Computed values

r2SCAN with HSE06 band edges run on Ca2MgWO6 [P2_1/c], point defect Nb_W finished: (+/0) donor level above the valence band = 0.83 eV, (+/0) donor level below the conduction band = 4.01 eV, (0/-) acceptor level above the valence band = 1.12 eV, (0/-) acceptor level below the conduction band = 3.73 eV